Simulation summary

Within PBEsol, the Li-Pd-Zn-Sn compound Li2Pd4ZnSn (R-3m, rhombohedral) is found to have a density of states within about 0.4 eV of the Fermi level of 0.367 states/eV per atom.
Within PBE, a Cu_{Ru} center (site 3 of 3) in Ru-Pt compound Ru5Pt (P-6m2, hexagonal) (doped at 1 in 20, biaxially strained by +1.5% in the (0001) plane) is found to have a density of states within about 0.4 eV of the Fermi level of 1.093 states/eV per atom.
the tantalum niobium carbide TaNbC2 (P4/mmm, tetragonal) was studied in TPSS, where its density of states within about 0.4 eV of the Fermi level equals 0.333 states/eV per atom.
Within LAK, PdRuIrNiSi8 (P2/m, monoclinic) is found to have a density of states within about 0.4 eV of the Fermi level of 0.255 states/eV per atom.
Within PBEsol, a neutral Cr_{Si} center in A15 Cr3Si (32-atom supercell) is found to have a density of states within about 0.4 eV of the Fermi level of 0.773 states/eV per atom.
Within PBE, the scandium lead carbide Sc3PbC (P4/mmm, tetragonal) ((001) biaxial strain ε_∥ = -1.5%, ordered-cell indexing) is found to have a density of states within about 0.4 eV of the Fermi level of 0.466 states/eV per atom.
Rb2SbCl6 (Fm-3m, cubic) was studied in SCAN, where its density of states within about 0.4 eV of the Fermi level equals 0.256 states/eV per atom.
HfZr2CN2 (Fmm2, orthorhombic) was studied in PBE (remark: doubtful: the k-mesh, or the interpolation on it, may be too coarse), where its density of states within about 0.4 eV of the Fermi level equals 0.245 states/eV per atom.